DFT results

DFT (r2SCAN) gives the 4H polytype of SiC (P6₃mc) with beryllium substituted for 2.78% of its carbon atoms (1.3×10²¹ dopants per cm³) (ordered array of neutral impurities on quasi-cubic (k) sites, 4 nearest-neighbor Si, pure host's r2SCAN lattice, local symmetry 3m, spin-orbit coupling neglected) (remark: not checked against measurements; another form is close in energy, and other methods may prefer it; the valence band edge is ill-defined) a calculated band centre of the majority-spin Be p impurity band in the band gap above the VBM of 0.55 eV, a calculated lower edge of the majority-spin Be p in-gap level relative to the valence band maximum of 0.31 eV, a calculated upper edge of the majority-spin Be p in-gap level relative to the VBM of 0.70 eV, an occupancy of the majority-spin Be p level in the band gap of 100 % and a fraction of the majority-spin Be p in-gap state localized on Be of 27 %.